DFT results

## Li<sub>2</sub>SiAs<sub>2</sub> [I-42d]
r2SCAN+rVV10 results
formation energy per atom: -0.5 eV/atom

## Re<sub>4</sub>UB<sub>4</sub> [P4<sub>2</sub>/nmc]
r2SCAN meta-GGA results
B<sub>0</sub>: 301 GPa